First-principles data

DFT (r2SCAN) gives Ni substituting for Pt in La2PtAuZn4 (Amm2) (1 in 4) a lattice constant a of 7.105 Å, a lattice constant b of 4.502 Å, a lattice constant c of 10.02 Å, a mean distance from the doped site to its 9 nearest neighbours of 2.739 Å and a change in volume per atom of -0.609 %. DFT (r2SCAN) predicts that the V4AuC2S (11-20) surface (P-6m2) (4.5 Å film) has a work function of 4.37 eV.